First-principles data

Crystal, Symmetry, System, Functional, Remark, Result
(100)-oriented CuK2Se4V surface, No. 70, 5.5 Å film, DFT (LDA), doubtful: the gap is so narrow that the bands may be crossed or inverted, calculated band gap 0.10 eV
B4Rh3Sc, No. 176, "Y-on-Sc substitution (Y_Sc), 1 in 4", DFT-PBEsol, -, density of states N(E) averaged over approximately E_F ± 0.4 eV 0.183 states/eV per atom
(001)-oriented MoNb2 surface, No. 139, 14.6 Å film, MS-B86bl, -, density of states N(E) averaged over approximately E_F ± 0.2 eV 0.988 states/eV per atom
F6MoV, No. 148, "neutral vacant Mo site (Va_Mo), 32-atom cell", DFT-r2SCAN, -, calculated width of the largest electronic gap close to E_F 0.426 eV; calculated energy separation between the highest filled and lowest empty states 0.426 eV
Ba2LaO6Ta, No. 148, "Cd-on-La substitution (Cd_La), 1 in 4", DFT-r2SCAN, -, calculated width of the largest electronic gap close to E_F 4.104 eV; calculated energy separation between the highest filled and lowest empty states 0.000 eV
EuInZn, No. 44, -, DFT-HSE06, -, heat of formation -0.44 eV per atom
hexagonal Fe3Sn, -, -, PBEsol+DMFT, -, long-time d-shell moment in the paramagnet (maximum over sites) 1.885 Bohr magnetons; largest instantaneous d-shell magnetic moment 2.379 Bohr magnetons
Mn2PtNi9, Cmmm, "neutral Pt-on-Ni antisite (site 4 of 4), 24-atom cell", rev-vdW-DF2, -, density of states N(E) averaged over approximately E_F ± 0.4 eV 1.335 states/eV per atom; spin polarization near E_F -12.64 %; cell spin magnetic moment 22.85 Bohr magnetons; highest spin magnetic moment among all atomic sites 3.223 Bohr magnetons
AuScZnZr, No. 99, "Mn-on-Zr substitution (Mn_Zr), 1 in 8", DFT-r2SCAN, -, density of states N(E) averaged over approximately E_F ± 0.4 eV 0.736 states/eV per atom; spin polarization near E_F -1.42 %; cell spin magnetic moment 4.717 Bohr magnetons; highest spin magnetic moment among all atomic sites 4.135 Bohr magnetons
La2Pd2AlGa3Ge2, C2, -, DFT-r2SCAN, -, heat of formation -0.78 eV per atom
(11-20)-oriented AgAl3Cu3 surface, No. 160, 5.5 Å film, DFT (LDA), "doubtful: the cells may differ in a second way, such as a distortion that only some of them made, so their differences needn't come from the stated change", density of states N(E) averaged over approximately E_F ± 0.2 eV 0.375 states/eV per atom
barium divanadate, No. 12, -, DFT-r2SCAN, -, lattice parameter a 8.005 Å; lattice parameter b 10.13 Å; c-axis lattice parameter 5.052 Å; β (conventional cell) 99.84 deg